r2SCAN run on Ta3Ga2 in #127 finished: Ta 5d orbital occupancy per atom = 4.0, tantalum 5d band centre (filled states only, Fermi level at zero) = -2.12 eV, Ga 4s orbital occupancy per atom = 1.0, gallium 4s band centre (filled states only, Fermi level at zero) = -7.59 eV, Ga 4p orbital occupancy per atom = 2.4, gallium 4p band centre (filled states only, Fermi level at zero) = -3.40 eV
r2SCAN run on TmZnSn2 in #129 finished: Tm 5d orbital occupancy per atom = 2.5, thulium 5d band centre (filled states only, Fermi level at zero) = -2.49 eV, Zn 3d orbital occupancy per atom = 10, zinc 3d band centre (filled states only, Fermi level at zero) = -7.80 eV, Sn 5s orbital occupancy per atom = 1.4, tin 5s band centre (filled states only, Fermi level at zero) = -7.45 eV
r²SCAN+rVV10 run on SrPdTe in #194 finished: B/G = 2.15, speed of sound (longitudinal) = 3.83 km s⁻¹, transverse elastic wave velocity vt = 2.05 km s⁻¹, vm = 2.29 km s⁻¹, TD = 230 K, minimum lattice thermal conductivity = 0.50 W/(m K)
r2SCAN run on K2Pt(CN)4Br2 in #14 finished: stiffness matrix element C44 = 7.7 GPa, stiffness matrix element C55 = 11.2 GPa, stiffness matrix element C66 = 9.2 GPa, stiffness matrix element C15 = -3.5 GPa, stiffness matrix element C25 = 1.6 GPa, stiffness matrix element C35 = 4.8 GPa
r²SCAN+rVV10 run on Ta2VTe2Se4 in P3m1 finished: avg. Bader charge (Ta) = 1.66 e, avg. Bader charge (V) = 1.10 e, avg. Bader charge (Te) = -0.53 e, avg. Bader charge (Se) = -0.84 e
r2SCAN run on Pr2Ti2O5S2 in #139 finished: electron DOS effective mass = 2.1 m₀, effective DOS Nc (T = 300 K) = 7.4e+19 per cm³, energy distance from the lowest conduction band to the next = 0.02 eV, hole effective mass = 0.70 m₀, density of states effective mass of holes = 2.4 m₀, effective valence band density of states (300 K) = 9.3e+19 per cm³
r²SCAN+rVV10 run on C14H16CoN6O4S2 in #2 finished: N 2p orbital occupancy per atom = 3.7, VBM-referenced center of mass of the occupied N 2p partial DOS = -5.23 eV, H 1s orbital occupancy per atom = 0.5, VBM-referenced center of mass of the occupied H 1s partial DOS = -7.45 eV, S 3p orbital occupancy per atom = 4.3, VBM-referenced center of mass of the occupied S 3p partial DOS = -2.68 eV
r²SCAN+rVV10 shifted to the HSE06 gap run on RbAuH2F8 in #12 finished: direct absorption onset at α = 1 μm⁻¹ = 4.61 eV, theoretical offset of the absorption onset above the band gap = 0.26 eV, direct absorption onset at α = 10 μm⁻¹ = 4.80 eV, α at 589 nm (direct transitions only) = 0.00 per μm, maximum theoretical PV efficiency for a 0.5-micrometer-thick absorber (direct absorption only) = 0.0 %
r2SCAN run on NpCoC2 in #38 finished: D(EF) = 0.40 per eV per atom
r²SCAN+U run on CsSnMoF6 in #74 finished: electron DOS effective mass = 1.0 m₀, effective DOS Nc (T = 300 K) = 2.6e+19 per cm³, energy separation to the next conduction band of the same spin = 0.48 eV, hole effective mass = 1.7 m₀, density of states effective mass of holes = 1.8 m₀, effective valence band density of states (300 K) = 6.1e+19 per cm³
r2SCAN run on YRhIn in #62 finished: first-neighbor distance r(Rh–In) = 2.73 Å, first-neighbor distance r(Y–Rh) = 2.96 Å
r2SCAN run on Rb4CaU3O12 in Im-3m finished: energy spacing of the two uppermost valence bands = 0.00 eV
r2SCAN run on NaTlBe2F6 in C2/c finished: convex hull distance ΔE_hull = 17 meV per atom, cohesive energy of the solid = 4.71 eV per atom, crystal density = 4.60 g cm⁻³, formation energy with SOC = -3.083 eV per atom
r2SCAN run on ZrRuGa2 in #11 finished: avg. Bader charge (Zr) = 1.58 e, avg. Bader charge (Ru) = -1.14 e, avg. Bader charge (Ga) = -0.22 e
r2SCAN run on RhAu2Zn2 in #65 (remark: elastically unstable) finished: stiffness matrix element C44 = -4.8 GPa, stiffness matrix element C55 = 63.3 GPa, stiffness matrix element C66 = 74.0 GPa
r2SCAN run on Ca2PdCu3P4 in #115 finished: 450 nm reflectance = 37 %, 550 nm reflectance = 34 %, 633 nm reflectance = 46 %, 650 nm reflectance = 49 %